crystal, space group, functional, remark, ΔHf [eV atom⁻¹], measured
Cd3Zn2STe4, "Cm, monoclinic", PET-OMAD-S (machine-learned potential), -, -0.43, -
Si4NbC3N2, R-3m, DFT (r2SCAN), -, -0.02, -
CoAl2Si2, C2/m, DFT (PBEsol), -, -0.33, -
Ge2Sn3S6Se4, "P3m1, trigonal", vdW-DF2, -, -0.23, -
TaNb3Pt2Si4, "Cm, monoclinic", r²SCAN+rVV10, doubtful: it includes the strain energy of another functional's geometry, -0.76, -
PbZn2SnS4, "Pmmm, orthorhombic", DFT (LDA), doubtful: it includes the strain energy of another functional's geometry, -0.42, -
ZnP2, "R3m, rhombohedral", RPA@r²SCAN, -, 0.18, "ZnP2 (phase not stated): formation enthalpy -101.7 kJ/mol, or -0.3513 eV/atom (298 K, relative to white phosphorus)"
Co6PdNi, "Pmm2, orthorhombic", PET-OMat-S (machine-learned potential), -, 0.03, -